* Cu in Fm-3m, no. 225, germanium as a solute on the (111) face, surface: vicinal (332) (unreconstructed), step: B (close-packed, triangular microfacet), terrace width: 11.7 Å, line density: 1 Ge/7.6 Å of step, site: substitutional Ge_Cu in the step edge: PBEsol (remark: converged only to about 0.04 eV) change in the work function from the clean surface's 0.09 eV
* Ir in Fm-3m, solute Ag on the (111) surface, unreconstructed, with the B step (close-packed, with a triangular microfacet), on the vicinal (332) surface with terraces 12.5 Å wide, one Ag per 8.1 Å of step, with Ag attached to the step as an adatom: PBEsol (remark: converged only to about 0.04 eV) change in the work function from the clean surface's -0.18 eV